Within r2SCAN+rVV10, LiI (space group P63mc) is found to have a Li root mean square displacement (1D RMSD) at 298 K of 0.214 Å and an I root mean square displacement (1D RMSD) at 298 K of 0.191 Å. defect chalcopyrite ZnGa2S4 (space group I-4) (at 600 K) was studied in r²SCAN, where its cutoff frequency for 50% of the phonon heat transport in 100 nm grains equals 61 1/cm and its cutoff frequency for 90% of the phonon heat transport in 100 nm grains equals 99 1/cm. Within r²SCAN, NiAl2S4 (space group P4_122) (temperature: 600 K) is found to have a frequency below which phonons contribute 50% of κ_L of 61 1/cm and a frequency below which phonons contribute 90% of κ_L of 121 1/cm. Within r²SCAN, Li3As (space group P63/mmc) is found to have a first-neighbor distance r(Li–As) of 2.51 Å and a nearest-neighbour Li–Li distance of 2.57 Å. Within r2SCAN+rVV10 and r2SCAN, BaSeS2 (space group P-42_1m) is found to have an effective e_33 along the optimum direction of 0.21 C/m², a largest longitudinal piezoelectric modulus d of 3.1 pC/N, a maximum piezoelectric strain constant in shear of 7.5 pC/N, a magnitude of the hydrostatic piezoelectric strain constant of 0.0 pC/N, a largest longitudinal piezoelectric voltage constant of 28.9 mV m/N and a maximum piezoelectric coupling k² for the thickness mode of 0.5 %. CrTiVO6 (space group P42nm) was studied in HSE06, where its ε_∞ equals 7.39, its RI equals 2.72, its Δn equals 0.190, its sub-bandgap reflectance equals 0.214 and its electronic polarisability equals 14.6 Å³ per formula unit. Within r2SCAN+rVV10, Cs2LiVS4 (space group Fddd) (temperature: 300 K) is found to have a κ_L along a in a single 100 nm grain of 0.82 W/(m·K), a phonon thermal conductivity in the b direction inside one 100 nm grain of 0.34 W/(m·K) and a phonon thermal conductivity in the c direction inside one 100 nm grain of 0.34 W/(m·K). Sm2O2Te (space group I4/mmm) (temperature: 300 K) was studied in r²SCAN, where its cutoff frequency for 50% of the phonon heat transport in 100 nm grains equals 87 1/cm and its cutoff frequency for 90% of the phonon heat transport in 100 nm grains equals 409 1/cm. D024 DyAl3 was studied in r²SCAN, where its relative increase in electrical resistivity with temperature at 300 K equals 0.38 % per K, its ρ(77 K) equals 1.5 μΩ-cm, its lowest 8 nm nanowire resistivity among the three axes at 300 K equals 30 μΩ-cm, its current-weighted average electron MFP ⟨ℓ⟩ at 300 K equals 17 nm, its Drude scattering time τ at 300 K equals 19 fs and its electronic part of the thermal conductivity at 300 K derived from the electrical resistivity via the W–F law equals 57 W/(m·K). Sr7H12Br2 (space group P-6) was studied in r²SCAN (remark: without LO-TO splitting), where its highest phonon wavenumber at q = 0 (without LO–TO splitting) equals 1068 1/cm. CuAlP2Se6 (space group R3) (temperature: 300 K) was studied in r2SCAN+rVV10, where its frequency below which phonons contribute 50% of κ_L equals 32 1/cm and its frequency below which phonons contribute 90% of κ_L equals 79 1/cm. Mn3SnC (space group Pm-3m) was studied in r²SCAN, where its scattering efficiency of the strongest Raman-active phonon equals 0 ×10⁻⁹ per cm per sr and its Raman scattering efficiency integrated over the whole spectrum equals 0 ×10⁻⁹ per cm per sr.